α-cristobalite SiO2(101) with 4.9 single silanols per nm², Si atom (in C3H9Si; bonded to 3 C, and to O of the surface) of the adsorbed product of the step O-H* + SiMe3Cl → O-SiMe3* + HCl, coverage 0.61 per nm² | PBEsol ΔSCF on r2SCAN+rVV10 geometries (remark: not checked against measurements; the product may have lower forms) | core-level Si 2p3/2 binding-energy shift (relative to Si bonded to 3 C and Cl in gaseous SiMe3Cl) -0.53 eV